Calculations on Ni3Sn2Sb2 in C2/m, monoclinic with r²SCAN (remark: doubtful: it includes the strain energy of another functional's geometry) yield a ΔHf of -0.14 eV atom⁻¹.